Calculated properties

Task: estimate the DFT-r2SCAN result for As2BiSbSr4Zn2 in Cm, monoclinic.
Answer: theoretical VBM–CBM gap 0.40 eV

Task: estimate the DFT-HSE06 result for a (10-10)-oriented surface of palladium trifluoride in P321, trigonal (t_film = 6.3 Å).
Answer: theoretical lowest direct band-gap energy E_dir 0.722 eV

Task: estimate the DFT-HSE06 result for substitutional gold on the palladium site (8-fold site) in BaGa4Pd3 in P4/mmm, tetragonal (x_Au = 16.7%).
Answer: electronic density of states near the Fermi level (within about 0.4 eV) 0.343 states/eV per atom

Task: estimate the SCAN+rVV10 result for a neutral missing tellurium atom (site 5 of 7) in ordered Hf0.25Zr0.75Se0.25Te1.75 in Pm, monoclinic (relative to the pure elements, supercell of 24 atoms) (remark: doubtful: it includes the strain energy of another functional's geometry).
Answer: formation energy E_f 3.15 eV

Q: What does HSE12 give for a (11-20)-oriented surface of Be6NiZn in R-3m, rhombohedral (t_film = 7.3 Å)?
A: The electronic density of states near the Fermi level (within about 0.2 eV) is 0.190 states/eV per atom.

Q: What does DFT-HSE06 give for substitutional tin on the palladium site (next to 6 Al and 7 Pd) in Al3Pd5 in Pbam, orthorhombic (1 out of 20)?
A: The substitution energy E_sub is 2.32 eV.

Task: estimate the SCAN result for a neutral Si vacancy (next to 1 C) in Si6CGe5 in C222 (24-atom cell, from the pure elements) (remark: doubtful: it includes the strain energy of another functional's geometry).
Answer: formation energy E_f 2.15 eV

Q: What does DFT-HSE06 give for a neutral carbon interstitial in filled beta-Mn-type Mo3NNi2 (relative to the pure elements, supercell of 24 atoms) (remark: doubtful: it includes the strain energy of another functional's geometry)?
A: The formation energy E_f is 1.58 eV.